a-SiO2 surface at a coverage of 4.1 OH/nm², band of the bend of OH bonded to Si (the 4th highest in wavenumber of 4 such; 4 modes per cell) at the reacting site before the step O-H* + HfCl4 → O-HfCl3* + HCl, 1.5 nm² cell / r²SCAN+rVV10 (remark: not checked against measurements; one small patch, and a learned potential made the glass) / infrared intensity (per cell, field normal to the surface) 130 km/mol
(001) face of silicon (2×1 structure, rest of the surface covered with Cl), band of the antisymmetric As-Cl stretch of Cl bonded to As (one mode per cell) at the reacting site after the step AsCl3(g) → AsCl2* + Cl* (at the two atoms of one dimer (bare Si and bare Si)), 2.4 nm² cell / PBEsol (remark: not checked against measurements; the product may have lower forms) / infrared intensity (per cell, field normal to the surface) 0.6 km/mol